First-principles data

aqueous-phase reaction of [Cu(H2O)4]⁺ with NO3⁻ giving [Cu(NO3)(H2O)3] + H2O, ligand, in any protonation state: nitrate
functional: ωB97M-V/SMD//B3LYP-D4 with 12 explicit outer waters
remark: this method missed its lab check; the method's mean absolute error on like measurements is 1.8 log units
log10 of the association constant at 25 °C: 0.1
ΔrG° at 25 °C: -0.5 kJ mol⁻¹

a-In–Ga–Zn–O with cation ratio In:Ga:Zn = 1:1:2, O atom (bonded to 1 Ga and 3 Zn; 3.90 Å from the defect) at interstitial H (charge -1; as a hydroxyl; nearest metals Zn at 2.3 Å, Zn at 2.4 Å, In at 2.5 Å, Ga at 2.6 Å and Ga at 2.8 Å)
functional: HSE06 on r2SCAN geometries
remark: such values missed their lab check; a learned potential made the glass; it may ionize in a larger cell; metals trap two of the electrons, and in HSE06 such forms are almost never as stable as charge +1
¹⁷O quadrupolar coupling constant C_Q: -4.04 MHz

CuAu-I ordered InGaAs2 (P-4m2), vacancy of Ga next to interstitial H, an ordered alloy, in its lowest form at each charge
functional: DD-r2SCAN
remark: not checked against measurements
double acceptor level (2-/-) above Ev: 0.34 eV
rate of change with pressure of ET − EV for the (-1/-2) level: -10 meV/GPa
pressure dependence of the (-1/-2) level depth below EC, d(EC − ET)/dP: 109 meV/GPa

WO3(001) (monoclinic, clean surface), ordered monolayer of the phosphonic acid C10H6F17O3P (R-PO(OH)2 → RPO3H* + H*, R = 1H,1H,2H,2H-perfluorodecyl, H* on a surface anion), coverage 3.69 molecules nm⁻², 2 per surface cell
functional: optB88-vdW on rev-vdW-DF2 geometries
remark: this kind of calculation missed its lab check; such changes were mostly too negative; protons moved, so the layer isn't quite the equation's product
coating-induced vacuum level shift without band bending: -0.15 eV